DFT results

Q: What does DFT (r2SCAN) give for a Ga atom (neighbours O at 1.83, 1.84 and 1.92 Å; nearest metal Ga at 3.22 Å; 1.9 Å from the defect) with the most spin in its sphere at an O vacancy (charge +1; the missing O was bonded to 3 Ga; nearest metals Ga at 1.9 Å, Ga at 2.2 Å, Ga at 2.2 Å, Ga at 3.3 Å and In at 3.3 Å) in amorphous indium gallium oxide with an atomic In:Ga ratio of 1:1 (remark: a learned potential made the glass; it may ionize in a larger cell; this form is never the stable one in HSE06)?
A: The l = 0 component of the spin population in the atom's PAW augmentation sphere is 0.095 electrons, the l = 1 projected spin population in the atom's PAW augmentation sphere is 0.083 electrons and the d contribution to the atomic spin moment inside the PAW sphere is 0.008 electrons.

Task: estimate the DFT (r2SCAN) result for an O atom (neighbours Ga at 1.91 Å (which has 4 O), Ga at 1.96 Å (4 O), Ga at 1.99 Å (4 O); 2.26 Å from the defect) at an O vacancy holding one H (charge 0; as H on metal; the missing O was bonded to 3 Ga; nearest metals Ga at 1.8 Å, Ga at 2.0 Å, Ga at 2.6 Å, Ga at 2.7 Å and Ga at 3.0 Å) in Ga<sub>2</sub>O<sub>3</sub> in the amorphous phase (remark: a learned potential made the glass; it may ionize in a larger cell; this form is never the stable one in HSE06).
Answer: l = 0 component of the spin population in the atom's PAW augmentation sphere 0.021 electrons and l = 1 projected spin population in the atom's PAW augmentation sphere 0.058 electrons

Q: What does HSE06 on r²SCAN geometries give for an In atom (neighbours O at 2.08, 2.10, 2.14, 2.16 and 2.16 Å; nearest metal Zn at 2.93 Å; 5.45 Å from the defect) at an O vacancy (charge +1; the missing O was bonded to 2 In and 2 Zn; nearest metals In at 1.8 Å, Zn at 1.8 Å, Zn at 2.4 Å, In at 2.4 Å and Zn at 3.7 Å) in amorphous In-Ga-Zn oxide (In:Ga:Zn = 2:1:3) (remark: a learned potential made the glass; it may ionize in a larger cell; this form is never the stable one in HSE06)?
A: The l = 0 component of the spin population in the atom's PAW augmentation sphere is 0.002 electrons, the l = 1 projected spin population in the atom's PAW augmentation sphere is 0.002 electrons and the d contribution to the atomic spin moment inside the PAW sphere is 0.001 electrons.

Q: What does HSE06 on r²SCAN geometries give for an O atom (neighbours Ga at 1.86 Å (which has 3 O), Ga at 2.08 Å (6 O), In at 2.16 Å (4 O), In at 2.32 Å (6 O); 3.22 Å from the defect) at an O vacancy holding one H (charge 0; as H on metal; the missing O was bonded to 1 In, 2 Ga and 1 Zn; nearest metals In at 1.8 Å, Ga at 2.0 Å, Zn at 2.2 Å, Ga at 2.5 Å and Ga at 3.5 Å) in amorphous In-Ga-Zn-O (In:Ga:Zn = 3:2:1) (remark: a learned potential made the glass; it may ionize in a larger cell; this form is never the stable one in HSE06)?
A: The l = 0 component of the spin population in the atom's PAW augmentation sphere is 0.006 electrons and the l = 1 projected spin population in the atom's PAW augmentation sphere is 0.050 electrons.

Q: What does HSE06 on r²SCAN geometries give for a Zn atom (neighbours O at 1.90, 1.98 and 1.99 Å; H at 1.80 Å; nearest metal Zn at 2.70 Å; 1.8 Å from the defect) at an O vacancy holding one H (charge 0; as H on metal; the missing O was bonded to 1 In, 1 Ga and 1 Zn; nearest metals Zn at 2.0 Å, Ga at 2.2 Å, In at 2.2 Å, Ga at 3.0 Å and Zn at 3.5 Å) in amorphous In-Ga-Zn-O (In:Ga:Zn = 2:1:1) (remark: a learned potential made the glass; the structure isn't a minimum in HSE06; it may ionize in a larger cell; this form is never the stable one in HSE06)?
A: The l = 0 component of the spin population in the atom's PAW augmentation sphere is 0.007 electrons, the l = 1 projected spin population in the atom's PAW augmentation sphere is 0.013 electrons and the d contribution to the atomic spin moment inside the PAW sphere is 0.004 electrons.

Q: What does LAK on r²SCAN geometries give for an In atom (neighbours O at 2.10, 2.11, 2.17, 2.19 and 2.44 Å; nearest metal In at 3.23 Å; 3.72 Å from the defect) at an O vacancy (charge +1; the missing O was bonded to 4 In; nearest metals In at 2.0 Å, In at 2.2 Å, In at 2.3 Å, In at 3.0 Å and Ga at 3.2 Å) in amorphous indium gallium oxide with an atomic In:Ga ratio of 3:1 (remark: a learned potential made the glass; it may ionize in a larger cell; this form is never the stable one in HSE06)?
A: The l = 0 component of the spin population in the atom's PAW augmentation sphere is 0.005 electrons, the l = 1 projected spin population in the atom's PAW augmentation sphere is 0.000 electrons and the d contribution to the atomic spin moment inside the PAW sphere is 0.001 electrons.

Q: What does HSE06 on r²SCAN geometries give for a Zn atom (neighbours O at 1.78, 1.81 and 2.46 Å; nearest metal Zn at 2.83 Å; 2.32 Å from the defect) at an O vacancy (charge +1; the missing O was bonded to 1 Ga and 2 Zn; nearest metals Ga at 1.7 Å, Zn at 1.9 Å, Zn at 2.3 Å, Zn at 3.3 Å and Zn at 3.6 Å) in amorphous gallium zinc oxide with an atomic Ga:Zn ratio of 1:5 (remark: a learned potential made the glass; the structure isn't a minimum in HSE06; this form is never the stable one in HSE06)?
A: The l = 0 component of the spin population in the atom's PAW augmentation sphere is -0.003 electrons, the l = 1 projected spin population in the atom's PAW augmentation sphere is 0.002 electrons and the d contribution to the atomic spin moment inside the PAW sphere is 0.010 electrons.

Q: What does DFT (r2SCAN) give for a Ga atom (neighbours O at 1.79, 1.82 and 1.83 Å; nearest metal Ga at 2.87 Å; 2.15 Å from the defect) at an O vacancy holding one H (charge 0; as H on metal; the missing O was bonded to 2 Ga and 1 Zn; nearest metals Zn at 1.6 Å, Ga at 1.9 Å, Ga at 2.2 Å, Zn at 3.3 Å and Zn at 3.6 Å) in amorphous gallium zinc oxide with an atomic Ga:Zn ratio of 2:1 (remark: a learned potential made the glass; this form is never the stable one in HSE06)?
A: The l = 0 component of the spin population in the atom's PAW augmentation sphere is 0.020 electrons, the l = 1 projected spin population in the atom's PAW augmentation sphere is 0.058 electrons and the d contribution to the atomic spin moment inside the PAW sphere is 0.019 electrons.